First-principles data

Calculations on CsAs2Te4 (012) (P1) with r2SCAN+rVV10 yield a surface energy of 0.25 J/m2.

Calculations on the (130) surface of CsTlTe5 (Cmcm) with r2SCAN+rVV10 yield a surface energy of 0.27 J/m2.

Calculations on TlSeS (100) (C2) with r2SCAN+rVV10 (remark: perhaps lowered by a distortion) yield a surface energy of 0.23 J/m2.

With r²SCAN, we obtain for the (001) face of calcium indium oxide Ca2In2O5 (Pnma) a surface energy of 1.13 J/m2.